[the study of a defect (r²SCAN, against HSE06's band edges)] tetragonal BaO2, phosphorus incorporated on the oxygen sublattice: defect formation energy at mid-gap under the most favorable growth conditions = 9.70 eV
[r2SCAN] rhombohedral Y2SiTe (No. 166): density = 5.02 g cm⁻³, energy relative to the most stable decomposition products = 10 meV per atom, cohesive energy (E_coh) = 5.10 eV atom⁻¹, DOS at EF = 0.11 per eV per atom
[r2SCAN] calcite-type FeBO3: largest local moment = 3.94 μ_B, volume magnetization μ0M = 0.00 T, lowest energy among non-FM spin configurations, referenced to FM = -165 meV per magnetic atom [experiment: ordered moment 4.7 μB (for Fe, 77 K), saturation magnetisation 0.011 T (calcite type, 300 K, weak ferromagnetic moment)]
[r2SCAN] triclinic Cd2Au3Ag6 (No. 2): density = 12.41 g cm⁻³, energy relative to the most stable decomposition products = 6 meV per atom, cohesive energy (E_coh) = 2.80 eV atom⁻¹, DOS at EF = 0.26 per eV per atom
[r²SCAN+U+rVV10] monoclinic CuGeO3(100) surface (No. 14): ionisation energy = 7.26 eV
[r²SCAN+rVV10] In3Te2S2 (C2/m): calculated energy gap = 0.00 eV
[r2SCAN] orthorhombic CdCoDy (No. 63): mean atomic volume = 20.6 Å3/atom
[r2SCAN] hexagonal CuSrSb (No. 194): K0 = 53 GPa
[r2SCAN] cubic CdCu2Zr (No. 225): density = 8.58 g cm⁻³, energy relative to the most stable decomposition products = 1 meV per atom, cohesive energy (E_coh) = 3.81 eV atom⁻¹, DOS at EF = 0.33 per eV per atom
[r²SCAN+rVV10] rhombohedral Fe6Nb7 (No. 166): shear modulus G = 81 GPa, Young's modulus (Y) = 211 GPa
[r2SCAN] triclinic RhBi7Ag8K8Cl40(10-1) surface (No. 2): ionisation energy = 6.45 eV
[r²SCAN+rVV10] clinopyroxene ZnSiO3 (C2/c): formation energy = -2.50 eV atom⁻¹ [experiment: formation enthalpy -2.616 eV/atom (monoclinic, 298 K)]
[RPBE] Hf4C3 (C2/c), (001) surface: C adsorption energy (RPBE) = 0.21 eV
[r2SCAN] orthorhombic PrGeSi(001) surface (No. 74): surface energy per unit area = 0.65 J/m2
[HSE06] monoclinic Cd2MgTe3 (No. 9): calculated energy gap = 2.08 eV
[r2SCAN] Fe5Ge (P-3m1): density = 8.14 g cm⁻³, energy relative to the most stable decomposition products = 7 meV per atom, cohesive energy (E_coh) = 4.59 eV atom⁻¹, DOS at EF = 0.59 per eV per atom
[r2SCAN] rhombohedral TiGa7Ag8O16(01-12) surface (No. 166): surface energy per unit area = 0.79 J/m2
[optB88-vdW] hexagonal Cr3Ta2Si (No. 194): magnetization M = 0.00 μ_B/atom
[r2SCAN] Y3GeO7 (C2221) (remark: the magnetic order is undecided): magnetization M = 0.09 μ_B/atom
[r²SCAN+rVV10] monoclinic Sn5Te7 (No. 12): mean atomic volume = 32.5 Å3/atom
[rev-vdW-DF2] monoclinic PdNb2Te6 (No. 12): density = 7.27 g cm⁻³, energy relative to the most stable decomposition products = 20 meV per atom, DOS at EF = 0.24 per eV per atom
[an optimally tuned hybrid (PBE-based, with a spin-orbit correction)] orthorhombic InCdAgS3 (No. 20): calculated Eg^dir − Eg (optimally tuned hybrid) = 0.00 eV
[HSE06, as a correction to r²SCAN+U+rVV10] murdochite-type MnNi6O8(100) surface: ionization energy (HSE06) = 6.40 eV, EA (HSE06, most stable surface) = 3.01 eV
[r²SCAN+U] triclinic HfFe8Mn7La8Ca8O48 (No. 1): shear modulus G = 94 GPa, Young's modulus (Y) = 240 GPa